Simulation summary

| compound | symmetry | case | functional | heat of solution of As on C's site [eV] | heat of solution of As on C's site at saturation [eV] | change of volume by one atom of As on C's site [Å³] |
|---|---|---|---|---|---|---|
| Zr$_4$GaC$_2$ | No. 63 | single arsenic impurity atom | r²SCAN | -1.50 | 1.26 | 16.0 |
| TiNb$_2$C$_3$ | No. 12 | single arsenic impurity atom | r²SCAN | 2.68 | 3.18 | 13.3 |